| formula | symmetry | method | remark | result |
|---|---|---|---|---|
| Al5As3P2 | C2, #5 | DFT (PBEsol) | - | theoretical smallest direct gap 1.746 eV |
| Mg4O3S5 | R3, #146 | LMBJ | doubtful | electron effective mass 1.98 electron masses |